Computed values

Crystal; Space group; System; Method; Remark; ω_max(Γ) [cm⁻¹]
CsZn₄P₂As; #123; in the CsCd₄P₂As lattice; r2SCAN; without LO-TO splitting; 244